Formula & Symmetry & Case & Functional & Remark & Result \\
\hline
bare Cu(111) & - & N atom (bonded to 2 H and C, and to Cu of the surface) of intact adsorbed aniline, coverage 1.14 per nm² & r2SCAN on r2SCAN+rVV10 geometries & - & atoms-in-molecules (AIM) charge on N in the ground state -1.27 e; Bader charge of N with the core hole (hole charge included) -1.32 e; Bader electron gain ΔN of the adsorbate in response to core ionization (overestimates the transferred charge) 0.49 \\
α-cristobalite SiO$_2$ (101) with silanol number α$_{OH}$ = 4.9 nm⁻² (single silanols) & - & N atom (in C6H19HfInN3O2; bonded to 2 C, Hf and In) of the adsorbed product of the step In-O-H* + Hf(NMe2)4 → In-O-Hf(NMe2)3* + HNMe2 (earlier: InMe3 binds at O-H and loses Me as CH4, then H2O replaces the grafted group's Me with OH, releasing CH4 (twice)), coverage 0.61 × 10¹⁴ cm⁻² & r2SCAN on r2SCAN+rVV10 geometries & the product may have lower forms & atoms-in-molecules (AIM) charge on N in the ground state -1.30 e; Bader charge of N with the core hole (hole charge included) -1.22 e; Bader electron gain ΔN of the adsorbate in response to core ionization (overestimates the transferred charge) 0.11 \\
m-HfO$_2$(001) between two TaN(001) contacts & - & N atom (bonded to 5 Ta at 2.12 to 2.32 Å; in the electrode's outer plane) in a stack & r2SCAN meta-GGA & one small model of the interface; the stack has a lower, rebuilt form & nitrogen net charge from Bader partitioning of the ground-state density -1.76 e \\
amorphous InGaZnO4 with 6.9 OH per nm² & - & N atom (in C11H24N3Zr; bonded to 2 C and Zr, and to Ga of the surface) of reacted ZrCp(NMe2)3 (turned into C11H24N3Zr (with H from the slab, on Ga and O)), coverage 0.86 per nm² & r2SCAN on r2SCAN+rVV10 geometries & one small patch, and a learned potential made the glass; the surface is metastable, as it has a lower form; other products may be lower & atoms-in-molecules (AIM) charge on N in the ground state -1.27 e; Bader charge of N with the core hole (hole charge included) -1.20 e; Bader electron gain ΔN of the adsorbate in response to core ionization (overestimates the transferred charge) 0.22 \\
clean (110) surface of tungsten & - & N atom (in C8H23N4Zr; bonded to 2 C and Zr) of reacted Zr(NMe2)4 (split into C8H23N4Zr (on W) and H (on W)), coverage 0.88 × 10¹⁴ cm⁻² & r2SCAN on r2SCAN+rVV10 geometries & other products may be lower & atoms-in-molecules (AIM) charge on N in the ground state -1.28 e \\
β-Si$_3$N$_4$ & - & ($\mathrm{H_{i}}$ + $\mathrm{O_{i}}$) complex, charge state +1 & r2SCAN meta-GGA & - & atoms-in-molecules (AIM) charge of one nitrogen atom 3.1 Å from the defect's center -2.31 e; atoms-in-molecules (AIM) charge of one nitrogen atom 3.2 Å from the defect's center -2.31 e; atoms-in-molecules (AIM) charge of one nitrogen atom 3.9 Å from the defect's center -2.31 e; atoms-in-molecules (AIM) charge of one nitrogen atom 4.2 Å from the defect's center -2.31 e; atoms-in-molecules (AIM) charge of one nitrogen atom 4.4 Å from the defect's center -2.30 e \\
Si$_2$N$_2$O & Cmc2$_1$ & ($\mathrm{B_{Si}}$ + $\mathrm{V_{O}}$) complex, charge state -1 & r2SCAN meta-GGA & the vacancy's electrons may be shared out unevenly & average Bader charge of 3 N atoms 1.9 Å from the defect center -2.28 e; atoms-in-molecules (AIM) charge of one silicon atom 2.3 Å from the defect's center 1.66 e; atoms-in-molecules (AIM) charge of one silicon atom 2.9 Å from the defect's center 3.12 e; average Bader charge of 3 Si atoms 3.1 Å from the defect center 3.12 e; atoms-in-molecules (AIM) charge of one nitrogen atom 3.2 Å from the defect's center -2.31 e; atoms-in-molecules (AIM) charge of one silicon atom 3.2 Å from the defect's center 3.12 e \\
bare θ-TaN(0001), ending in Ta & - & surface N atom (bonded to 6 Ta; 1.5 Å below the surface's top heavy atom; one of 12 alike) & r2SCAN on r2SCAN+rVV10 geometries & - & atoms-in-molecules (AIM) charge on N in the ground state -1.59 e; Bader charge of N with the core hole (hole charge included) -1.35 e \\
an extra N atom in amorphous TaN & - & in one cell, at the highest saddle of the easiest endless path, with nearby atoms Ta 1.93, Ta 1.97, Ta 1.98 Å away & r2SCAN meta-GGA & a learned potential made the glass & AIM charge of N -1.49 e; partial atomic volume Ω_N (rough estimate) 10.2 Å³; maximum atomic displacement in the host (occurring for N) 0.41 Å \\
bare Ir(111) & - & N atom (bonded to 2 H and C, and to Ir of the surface) of intact adsorbed aniline, coverage 0.98 per nm² & r2SCAN on r2SCAN+rVV10 geometries & - & atoms-in-molecules (AIM) charge on N in the ground state -1.16 e; Bader charge of N with the core hole (hole charge included) -1.23 e; Bader electron gain ΔN of the adsorbate in response to core ionization (overestimates the transferred charge) 0.69 \\
clean m-HfO$_2$($\bar{1}$11) & - & N atom (in C4H12NSi; bonded to 2 C and Si, and to Hf of the surface) of reacted SiMe2(NMe2)2 (split into C4H12NSi (on Hf and O) and C2H6N (on Hf)), coverage 0.76 × 10¹⁴ cm⁻² & r2SCAN on r2SCAN+rVV10 geometries & other products may be lower & atoms-in-molecules (AIM) charge on N in the ground state -1.51 e; Bader charge of N with the core hole (hole charge included) -1.32 e; Bader electron gain ΔN of the adsorbate in response to core ionization (overestimates the transferred charge) 0.17 \\
wurtzite AlN & P6$_3$mc & ($\mathrm{B_{Al}}$ + $\mathrm{H_{i}}$) complex, charge -1, atom: N with 1 B at 1.63 Å and 3 Al at 1.90 to 1.92 Å, 1.6 Å from the defect & r2SCAN meta-GGA & - & QTAIM atomic charge of N in the ground state -2.31 e; N Bader charge variation ΔQ with respect to the perfect lattice 0.09 e \\
gaseous bis(1-dimethylamino-2-methyl-2-propoxo)tin (Sn(dmamp)2) & - & N atom (bonded to 3 C and Sn; one of 2 alike), free molecule & r2SCAN on r2SCAN+rVV10 geometries & - & atoms-in-molecules (AIM) charge on N in the ground state -1.15 e; Bader charge of N with the core hole (hole charge included) -1.15 e; range of initial-state N 1s core-level shifts among like atoms (max − min) 0.05 eV \\
clean TiN(100) slab & - & surface N atom (bonded to 5 Ti, and to Mo of the adsorbate; 0.1 Å above the adsorbate-free surface's top heavy atom) beside intact adsorbed MoCl5, coverage 0.86 × 10¹⁴ cm⁻² & r2SCAN on r2SCAN+rVV10 geometries & may be in another magnetic state & atoms-in-molecules (AIM) charge on N in the ground state -1.81 e \\
sandwich of non-crystalline Al$_2$O$_3$ between TiN(001) slabs (oxygen content raised by 5.2 atoms per nm²) & - & N atom (bonded to 6 Ti at 1.97 to 2.55 Å; 2.2 Å from the defect's centre; 1.9 Å into the electrode from the electrode's outer plane) at interstitial O (3.2 Å into the electrode from the electrode's outer plane) in a stack & r2SCAN meta-GGA & one small model of the interface; the stack has a lower, rebuilt form & nitrogen net charge from Bader partitioning of the ground-state density -1.61 e \\
one nitrogen atom introduced into the amorphous TiSi structure & - & in one cell, at the highest saddle of the easiest endless path, with nearby atoms Si 1.81, Si 1.89, Ti 2.03, Ti 2.07, Ti 2.24 Å away & r2SCAN meta-GGA & a learned potential made the glass & AIM charge of N -2.14 e; partial atomic volume Ω_N (rough estimate) 6.5 Å³; maximum atomic displacement in the host (occurring for Si) 0.59 Å \\